DFT results

compound; symmetry; theory; result
InCrF₃; C2/m, #12; r2SCAN+U+rVV10; separation of the two highest valence bands in the VBM spin channel 0.04 eV
Tutton's salt Cs₂Mn(SO₄)₂·6H₂O; -; r2SCAN+U; "separation of the two highest valence bands in the VBM spin channel 0.00 eV; splitting between the highest spin-up and highest spin-down valence states 1.28 eV"
EuCuSeF; P4/nmm, #129; r²SCAN; "separation of the two highest valence bands in the VBM spin channel 0.00 eV; splitting between the highest spin-up and highest spin-down valence states 1.33 eV"
Na2Tl3RhF9; P-3m1; r²SCAN; separation of the two highest valence bands in the VBM spin channel 0.05 eV
Na₂CeYSe₄; P2/m, #10; r2SCAN+rVV10; "separation of the two highest valence bands in the VBM spin channel 1.53 eV; splitting between the highest spin-up and highest spin-down valence states 1.55 eV"
Na3Ca2WO6; C2/m; r2SCAN+U; separation of the two highest valence bands in the VBM spin channel 2.19 eV
diuranium oxide phosphate (U₂O(PO₄)₂); Cmce, #64; r2SCAN+U; separation of the two highest valence bands in the VBM spin channel 0.00 eV
ZnCoO(PO4); P-1; r2SCAN+U; separation of the two highest valence bands in the VBM spin channel 0.01 eV
FrWCl₆; C2/c, #15; r2SCAN+U+rVV10; separation of the two highest valence bands in the VBM spin channel 0.90 eV
Tl₃USn₂Se₆; C2/m, #12; r2SCAN+rVV10; separation of the two highest valence bands in the VBM spin channel 0.00 eV
K₂IrO₄; C2/m, #12; r²SCAN; separation of the two highest valence bands in the VBM spin channel 0.37 eV
Cs3Mo2I9; P63/mmc; r2SCAN+U+rVV10; separation of the two highest valence bands in the VBM spin channel 0.00 eV
Rb₂U₂SnTe₆; C2/m, #12; r2SCAN+rVV10; separation of the two highest valence bands in the VBM spin channel 0.00 eV
K₃AgCo₂Br₈; P3̄m1, #164; r2SCAN+U+rVV10; separation of the two highest valence bands in the VBM spin channel 0.21 eV
La₂NiSnO₆; P2₁/c, #14; r2SCAN+U; separation of the two highest valence bands in the VBM spin channel 0.05 eV
Tl₃Ce₂NpSe₆; C2/m, #12; r2SCAN+rVV10; "separation of the two highest valence bands in the VBM spin channel 0.00 eV; splitting between the highest spin-up and highest spin-down valence states 0.74 eV"
Pd₂PuO₆; P3̄1m, #162; r²SCAN; separation of the two highest valence bands in the VBM spin channel 0.32 eV
Ce₄N₂Se₃; Pnma, #62; r²SCAN; "separation of the two highest valence bands in the VBM spin channel 0.00 eV; splitting between the highest spin-up and highest spin-down valence states 1.45 eV"
CuNi2Ge4O12; P-1; r2SCAN+U; separation of the two highest valence bands in the VBM spin channel 0.00 eV
Lu₂Cu₂O₅; Pna2₁, #33; r²SCAN; separation of the two highest valence bands in the VBM spin channel 0.00 eV
Ca₄MnO₅; I4/m, #87; r2SCAN+U; separation of the two highest valence bands in the VBM spin channel 0.00 eV
Ag₃Zr₂F₁₄; P1̄, #2; r²SCAN; separation of the two highest valence bands in the VBM spin channel 0.04 eV
K3Mg2PdF9; P-3m1; r²SCAN; separation of the two highest valence bands in the VBM spin channel 0.02 eV
ZnCoON; P4/nmm, #129; r²SCAN; separation of the two highest valence bands in the VBM spin channel 0.17 eV
CeMn₂I₈; C2/m, #12; r2SCAN+U+rVV10; separation of the two highest valence bands in the VBM spin channel 0.00 eV
sodium manganese phosphate (NaMnPO₄); Cmcm, #63; r2SCAN+U; separation of the two highest valence bands in the VBM spin channel 0.29 eV
iron(II) titanate (FeTiO₃); Cmcm, #63; r2SCAN+U; separation of the two highest valence bands in the VBM spin channel 0.00 eV
KMn₃AlO₈; Cm, #8; r2SCAN+U; separation of the two highest valence bands in the VBM spin channel 0.13 eV
MgVF5; P21/c; r2SCAN+U; separation of the two highest valence bands in the VBM spin channel 0.00 eV
Rb2Mn(SeO4)2·6H2O; P21/c; r2SCAN+U; "separation of the two highest valence bands in the VBM spin channel 0.00 eV; splitting between the highest spin-up and highest spin-down valence states 1.86 eV"
BiCo₂F₉; C2, #5; r2SCAN+U; separation of the two highest valence bands in the VBM spin channel 0.63 eV
Sr2ZnRhO6; I4/m; r²SCAN; separation of the two highest valence bands in the VBM spin channel 0.16 eV